## bare Ru(0001), reaction Mo(C6H6)2 → C12H11Mo* + H* (by C-H scission), 1.01 nm² cell
optB88-vdW//r2SCAN+rVV10 results
remark: r2SCAN+rVV10 missed its lab check on barriers; crowded by its periodic images; the adsorbed molecule has a nearly broken bond
activation barrier (from the adsorbed state): 1.15 eV

## hydrogenated a-Si containing 10 atomic percent hydrogen (represented by H12Si108), reaction Si-H + H2 → Si-H + H2 of one molecule with one Si-H bond, at one 1.5 Å bond picked for a low product, with the attacked Si bonded to 1 H and 3 Si, and the leaving H to 1 Si
r2SCAN on r2SCAN+rVV10 geometries results
remark: barely checked against measurements; a learned potential made the glass; other bonds change too; probably about 0.2 eV too low, to judge by coupled cluster on molecules
activation barrier (from the molecule's lowest state beside the bond): 2.56 eV

## SiO2(101) (α-cristobalite) with 4.9 F nm⁻², ligand transfer F* + Ga(CH3)3 → CH3* + GaF(CH3)2, which hands CH3 to a top Si atom (originally bonded to 3 O and 1 F), in-plane supercell area: 1.63 nm2
RPBE//r2SCAN+rVV10 results
remark: r2SCAN+rVV10 missed its lab check on barriers
activation barrier (from the adsorbed state): 1.22 eV
transition-state energy (relative to the separated reactants): 1.48 eV
reverse barrier (from the adsorbed products): 0.97 eV
overall barrier (largest rise from any state to a later one, desorption included): 1.48 eV

## clean W(110), reaction BuSH → C4H9* + S* + H* (in which further bonds part too; BuSH = butanethiol), 1.13 nm² periodic slab model
optB88-vdW//r2SCAN+rVV10 results
remark: r2SCAN+rVV10 missed its lab check on barriers; a lower path may exist
activation barrier (from the adsorbed state): 0.89 eV
transition-state energy (relative to the separated reactants): -0.94 eV